Simulation summary

| compound | space group | system | functional | remark | result |
|---|---|---|---|---|---|
| Na2HI | P4/mmm | at 1 GPa | revPBE | - | harmonic average of the effective mass of holes over crystal directions 0.836 m0 |
| W2In2GaC | Amm2 | - | DFT (PBE) | doubtful: it includes the strain energy of another functional's geometry | E_form 0.4 eV atom⁻¹ |